DFT results

Compound, System, Theory, Remark, "Ionization energy shift with respect to the bare film (referenced to the bulk band edge, average of both faces) [eV]"
a free-standing (100) film of 6 cation layers cut from antipolar orthorhombic (Pbca) HfO2, "indexed on a 10.0 × 5.2 × 5.0 Å cell, with 2 H2O taken up on each face per 26 Å² cell", HSE06 on r2SCAN+rVV10 geometries, not checked against measurements; the bare film is only metastable; sensitive to the arrangement of H, -0.56
"substrate-free Hf0.5Zr0.5O2 film with a thickness of 8 cation layers, cut parallel to the (101) plane of the polar Pca21 crystal", "polar axis c, Hf and Zr in alternate planes, with 5 H2O taken up on each face per 37 Å² cell", r2SCAN+rVV10, not checked against measurements; the bare film is only metastable; some molecules are loosely bound and turn easily; sensitive to the arrangement of H, -0.18